Calculated properties

* InSb-IV (space group Cmcm), Bi-on-In substitution (Bi<sub>In</sub>) (site 2 of 2), 1 out of 12: vdW-DF-cx electronic DOS in a window of about ±0.4 eV centered on the Fermi energy 0.379 states/eV per atom
* Ni<sub>5</sub>AsTe<sub>2</sub> (space group I4/mmm), freestanding sheet, layer count 1: optB88-vdW electronic DOS in a window of about ±0.2 eV centered on the Fermi energy 0.740 states/eV per atom
* NaBaSrO<sub>6</sub>I (space group F-43m): DFT-PBEsol m<sub>e</sub>* 0.47 m_0
* KNaSrCaBr6 (space group R3): DFT-PBEsol harmonic average of the effective mass of holes over crystal directions 1.097 m_0, Voigt–Reuss–Hill shear modulus 6.96 GPa, aggregate Young's modulus Y (VRH) 18.75 GPa, c<sub>11</sub> 30.13 GPa, c<sub>12</sub> 17.42 GPa, c<sub>13</sub> 16.40 GPa
* FrNa2Bi (space group Pmmn): DFT (r2SCAN) (remark: doubtful: the gap is so narrow that the bands may be crossed or inverted) computed smallest direct gap 0.184 eV
* AlB2 (space group P6/mmm), Sn substituting for Al, 1 in 8: DFT (r2SCAN) ΔE<sub>sub</sub> 3.86 eV
* HfRu<sub>2</sub>FeC (space group P4/mmm), neutral Fe vacancy (V<sub>Fe</sub>), 30-site supercell, all Δμ = 0 relative to the elemental phases: optPBE-vdW (remark: doubtful: it includes the strain energy of another functional's geometry) formation enthalpy 1.65 eV
* ZrCu<sub>2</sub>Sn (space group P6<sub>3</sub>/mmc), (10-10) facet, film 7.4 angstroms in thickness: hybrid DFT (HSE06) electronic DOS in a window of about ±0.2 eV centered on the Fermi energy 0.366 states/eV per atom
* TiCu<sub>8</sub> (space group I4/mmm): r²SCAN+D3(BJ)-ATM volume per atom 11.9 Å³/atom
* Ca<sub>5</sub>Mg (space group P4/mmm), neutral Ca vacancy (V<sub>Ca</sub>) (site 3 of 3), 24-site supercell, μ_Ca at the Ca-rich limit: DFT (LDA) formation enthalpy 1.24 eV
* Mo<sub>2</sub>CuAl<sub>9</sub> (space group P312), neutral Mo vacancy (V<sub>Mo</sub>) (next to 12 Al), simulation box of 36 atoms: DFT (r2SCAN) mean outward relaxation of the nearest neighbours around the defect 0.021 Å, maximum displacement of a host atom from its unrelaxed position 0.087 Å
* ScCuSnS<sub>3</sub> (space group Cmc2<sub>1</sub>), (110) facet, film 7.2 angstroms in thickness: hybrid DFT (HSE06) valence band maximum below the vacuum level 5.54 eV
* K2SrCd2O4 (space group C2/m), (010) surface, 5.6 Å film: DFT (r2SCAN) surface formation energy 0.69 J/m2
* Sr<sub>2</sub>GeAsSb (space group P-1), Ga-on-Ge substitution (Ga<sub>Ge</sub>), 1 out of 6: DFT (r2SCAN) electronic DOS in a window of about ±0.4 eV centered on the Fermi energy 0.165 states/eV per atom
* Fe7B3 (space group P63mc): hybrid DFT (HSE06) electronic DOS in a window of about ±0.4 eV centered on the Fermi energy 0.249 states/eV per atom, spin polarization P close to the Fermi level -33.97 %, largest atomic spin magnetic moment 2.741 Bohr magnetons
* Ru<sub>4</sub>Sb<sub>3</sub>AsS<sub>4</sub> (space group P1): DFT-PBEsol enthalpy of formation -0.49 eV per atom
* Cs<sub>3</sub>OsO<sub>4</sub> (space group I4/mmm): DFT (r2SCAN) (remark: doubtful: the cell's symmetry or starting geometry may have kept it from a lower structure) electronic DOS in a window of about ±0.4 eV centered on the Fermi energy 0.352 states/eV per atom
* ordered Zr<sub>0.75</sub>Ti<sub>0.25</sub>Te<sub>2</sub> (space group R-3m), freestanding sheet, layer count 1: HSE06+D3(BJ) (remark: doubtful) electronic DOS in a window of about ±0.2 eV centered on the Fermi energy 0.145 states/eV per atom
* Cs<sub>2</sub>PdS<sub>2</sub> (space group Cmc2<sub>1</sub>): hybrid DFT (HSE06) length of lattice vector a 3.711 Å, lattice parameter b 12.71 Å, c-axis length 12.85 Å, ρ 4.782 g/cm³, average nearest-neighbor distance 2.827 Å, minimum nearest-neighbour distance 2.393 Å
* CdHg<sub>2</sub>Te<sub>3</sub> (space group Cmc2<sub>1</sub>): PET-OMAD-S (machine-learned potential) enthalpy of formation -0.21 eV per atom
* L10 VPt, (110) facet, film 17.0 angstroms in thickness: hybrid DFT (HSE06) (remark: doubtful: it includes the strain energy of another functional's geometry) surface formation energy 2.99 J/m2
* IrAl<sub>3</sub> (space group P6<sub>3</sub>/mmc), (0001) facet, film 7.7 angstroms in thickness: rMS-RPBEl work function φ 3.60 eV
* ordered Bi<sub>2</sub>Se<sub>0.25</sub>S<sub>1.25</sub>Te<sub>1.5</sub> (space group Pm): rev-vdW-DF2 enthalpy of formation -0.36 eV per atom
* baddeleyite TiO<sub>2</sub>, Rh-on-Ti substitution (Rh<sub>Ti</sub>), 1 out of 8: DFT-PBEsol ΔE<sub>sub</sub> 8.18 eV